DFT results

With rev-vdW-DF2, we obtain for the reaction CCCHCHCHCC* + O* → CCCHCCHCC* + OH* on the Ru(10-15) surface (remark: not checked against measurements) a reaction energy (each species adsorbed separately) of 0.26 eV.
With RPBE//rev-vdW-DF2, we obtain for the H-transfer step from adsorbed CH$_{3}$NCH to the Mo(321) surface, CH$_{3}$NCH* → CH$_{3}$NC* + H* (remark: not checked against measurements) a reaction energy (each species adsorbed separately) of -0.43 eV.
Calculations on the reaction O-Hf(NEtMe)3* → O-Hf(NEtMe)(NMeCHMe)* + HNEtMe (hydrogen transfer between ligands; following O-H* + Hf(NEtMe)4 → O-Hf(NEtMe)3* + HNEtMe; the grafted Hf is bonded to one O and one OH of the surface) on α-cristobalite SiO$_{2}$(101) surface with a single-silanol density of 4.9 nm⁻² (1.63 nm² surface cell) with rev-vdW-DF2//r2SCAN+rVV10 (remark: not checked against measurements) yield a reaction energy (to the separated products, at the best site found) of 2.24 eV.